First-principles data

Mg6TiY (space group P4/mmm, No. 123), neutral Y-on-Mg antisite (Y_Mg) (site 2 of 2), 32-atom supercell, referenced to the pure elements / HSE06 (remark: doubtful: it includes the strain energy of another functional's geometry) / formation energy E_f 0.3 eV
(10-11)-oriented HfNi6Si6 surface (space group P6/mmm, No. 191), 7.4 Å thick film / r2SCAN / mean density of states in a window of roughly ±0.2 eV centred on E_F 0.617 states/eV per atom
HfNbVMoO6 (space group R3) / r2SCAN (remark: doubtful: the cell and its end members may not have kept one structure) / energy of mixing ΔE_mix (reference states: HfV2MoO6 and HfNb2MoO6, both in space group R3) -30.16 meV atom⁻¹
CdHgSSe (space group P3m1, No. 156), neutral Se monovacancy (V_Se) (site 2 of 3), 36-atom supercell, referenced to the pure elements / PBEsol / formation energy E_f 1.7 eV
AlY2Zn (space group Fm-3m, No. 225), Ag incorporated on the Zn sublattice (Ag_Zn), 1 out of 8 / r2SCAN / mean density of states in a window of roughly ±0.4 eV centred on E_F 0.581 states/eV per atom
(100)-oriented CrMoW surface (space group P4/nmm, No. 129), 6.1 Å thick film / LDA / mean density of states in a window of roughly ±0.2 eV centred on E_F 1.250 states/eV per atom
(100)-oriented LaPdSi surface (space group I41md, No. 109), 8.5 Å thick film / r2SCAN / surface formation energy 1.3 J/m²
Al3AsGaP3, (11-20) slab, thickness t ≈ 10 Å (ordered-cell indices) / LDA / CBM depth below vacuum 4.1 eV
C3Mo2Nb2 (space group C2/m, No. 12) / r2SCAN / cell length b 3.117 angstrom
Bi6CaSr (space group P4/mmm, No. 123), La incorporated on the Sr sublattice (La_Sr), 1 out of 4 / PBEsol (remark: doubtful) / mean density of states in a window of roughly ±0.4 eV centred on E_F 0.549 states/eV per atom
(110)-oriented MoNbPt4 surface (space group Pmmm, No. 47), 4.5 Å thick film / r2SCAN / mean density of states in a window of roughly ±0.2 eV centred on E_F 0.670 states/eV per atom
Nb2CuAl3 (space group P63/mmc), (10-10) surface, 8.8 Å film / PBEsol / work function 4.3 eV
(010)-oriented Al2Cu surface (space group P21/m, No. 11), 8.4 Å thick film / PBEsol (remark: doubtful) / mean density of states in a window of roughly ±0.2 eV centred on E_F 0.304 states/eV per atom
Ag6ZnGa5 (space group C2/m) / HSE06 / mean density of states in a window of roughly ±0.4 eV centred on E_F 0.276 states/eV per atom
Pd4S7Se (space group R3, No. 146) / MACE-MPA-0 (machine-learned potential) (remark: doubtful: the cell and its end members may not have kept one structure) / energy of mixing ΔE_mix (reference states: PdSe2 and PdS2, both in space group Pa-3) 11.10 meV atom⁻¹
Mg2Sn5 (space group P4/mbm, No. 127) / r2SCAN (remark: doubtful) / mean density of states in a window of roughly ±0.4 eV centred on E_F 0.427 states/eV per atom